Computed values

PBEsol predicts that N5Ti6 in C2/m has a magnetic moment per atom of 0.00 μ_B/atom.